Simulation summary

Task: estimate the DFT-r2SCAN result for K_Sr in α-strontium metatantalate (1 in 4).
Answer: a 11.03 Å, b-axis lattice constant 7.697 Å, c-axis length 5.684 Å, average distance from the impurity site to the 8 nearest atoms 2.729 Å and ΔV_atom/V_atom 1.645 %